First-principles data

compound & case & functional & remark & result \\
\hline
Mo(110)-(2×1)-O (0.5 ML, threefold hollow sites) & reaction aniline → C6H6N* + H* (by C-H scission, with the H going to the surface's O), 1.12 nm² surface unit cell & r²SCAN+rVV10 & not checked against measurements & energy change of reaction from isolated reactants to adsorbed products -0.81 eV \\
scission of surface-bound Ru(PF$_2$)(PF$_3$) into surface-bound Ru(PF$_2$) and PF$_3$ on Ru(0001) & - & optB88-vdW//rev-vdW-DF2 & this method puts whole depositions too far uphill & reaction energy for separately adsorbed reactants and products 0.04 eV \\